Simulation summary

Compound, System, Functional, Remark, Result
layer of adsorbed CH3 on silicon-terminated NbSi2 (10-12), 1.53 nm² surface supercell, r²SCAN+rVV10//rev-vdW-DF2, not checked against measurements, integral adsorption energy per adsorbate at 0.7 nm⁻² (negative if bound) -2.52 eV; integral adsorption energy per adsorbate at 2.6 nm⁻² (negative if bound) -2.48 eV; integral adsorption energy per adsorbate at 3.9 nm⁻² (negative if bound) -2.44 eV; integral adsorption energy per adsorbate at 5.2 nm⁻² (negative if bound) -2.42 eV
NO adlayer on the Al-terminated γ-TiAl(110) surface, 1.37 nm² surface supercell, r²SCAN+rVV10//rev-vdW-DF2, not checked against measurements; at best metastable in rev-vdW-DF2; the slab's lower magnetic state isn't used, integral adsorption energy per adsorbate at 4.4 nm⁻² (negative if bound) -3.50 eV
CH3 overlayer on Ru(10-11), 0.93 nm² surface supercell, RPBE//rev-vdW-DF2, -, integral adsorption energy per adsorbate at 1.1 nm⁻² (negative if bound) -1.96 eV; integral adsorption energy per adsorbate at 3.2 nm⁻² (negative if bound) -1.92 eV; integral adsorption energy per adsorbate at 5.4 nm⁻² (negative if bound) -1.74 eV; integral adsorption energy per adsorbate at 7.6 nm⁻² (negative if bound) -1.57 eV; integral adsorption energy per adsorbate at 8.6 nm⁻² (negative if bound) -1.44 eV; integral adsorption energy per adsorbate at 9.7 nm⁻² (negative if bound) -1.38 eV
an adlayer of CO on Co/Si-terminated CoSi2(110), 1.21 nm² cell, r²SCAN+rVV10//rev-vdW-DF2, not checked against measurements, integral adsorption energy per adsorbate at 9.9 nm⁻² (negative if bound) -1.50 eV; integral adsorption energy per adsorbate at 10.7 nm⁻² (negative if bound) -1.37 eV
layer of adsorbed CO on silicon-terminated NiSi2 (111), 1.15 nm² surface supercell, r²SCAN+rVV10//rev-vdW-DF2, not checked against measurements; at best metastable in rev-vdW-DF2, integral adsorption energy per adsorbate at 7.8 nm⁻² (negative if bound) -0.38 eV; integral adsorption energy per adsorbate at 9.5 nm⁻² (negative if bound) -0.37 eV
C6H6 overlayer on W(110), 1.78 nm² surface supercell, r²SCAN+rVV10//rev-vdW-DF2, "not checked against measurements; a forced packing, past saturation", integral adsorption energy per adsorbate at 3.9 nm⁻² (negative if bound) -1.35 eV
adlayer of vtms on Cu(111), "0.9 nm² cell, vtms: vinyltrimethylsilane, SiC5H12", rev-vdW-DF2, not checked against measurements; at best metastable in rev-vdW-DF2, integral adsorption energy per adsorbate at 3.3 nm⁻² (negative if bound) -0.34 eV
NO overlayer on Pt(111), 1.29 nm² surface supercell, RPBE//rev-vdW-DF2, -, integral adsorption energy per adsorbate at 0.8 nm⁻² (negative if bound) -1.37 eV; integral adsorption energy per adsorbate at 2.3 nm⁻² (negative if bound) -1.33 eV; integral adsorption energy per adsorbate at 4.7 nm⁻² (negative if bound) -1.19 eV; integral adsorption energy per adsorbate at 7.0 nm⁻² (negative if bound) -1.04 eV; integral adsorption energy per adsorbate at 9.3 nm⁻² (negative if bound) -0.95 eV; integral adsorption energy per adsorbate at 11.7 nm⁻² (negative if bound) -0.75 eV